ZrS3 [P21/m]; r2SCAN+rVV10; indirect-exciton binding energy E_b with phonon screening included: 0.1139 eV; lowest exciton binding energy including phonon screening: 0.1139 eV; ground-state exciton radius with lattice screening: 7.0 Å; ħω_ph at 90% of cumulative ionic screening: 44 meV; ionic-screening reduction in E_b relative to its value with electronic screening only (lowest exciton, direct or indirect): 26 %
GaS [R-3m]; r2SCAN+rVV10; indirect-exciton binding energy E_b with phonon screening included: 0.0801 eV; lowest exciton binding energy including phonon screening: 0.0801 eV; ground-state exciton radius with lattice screening: 10.7 Å; ħω_ph at 90% of cumulative ionic screening: 44 meV; ionic-screening reduction in E_b relative to its value with electronic screening only (lowest exciton, direct or indirect): 33 %
β-K2Hg3Ge2S8; r2SCAN+rVV10; indirect-exciton binding energy E_b with phonon screening included: 0.0789 eV; lowest exciton binding energy including phonon screening: 0.0789 eV; ground-state exciton radius with lattice screening: 11.1 Å; ħω_ph at 90% of cumulative ionic screening: 52 meV; ionic-screening reduction in E_b relative to its value with electronic screening only (lowest exciton, direct or indirect): 43 %
BaSnS3 [Pnma, orthorhombic]; r2SCAN+rVV10; indirect-exciton binding energy E_b with phonon screening included: 0.0669 eV; lowest exciton binding energy including phonon screening: 0.0669 eV; ground-state exciton radius with lattice screening: 8.0 Å; ħω_ph at 90% of cumulative ionic screening: 41 meV; ionic-screening reduction in E_b relative to its value with electronic screening only (lowest exciton, direct or indirect): 55 %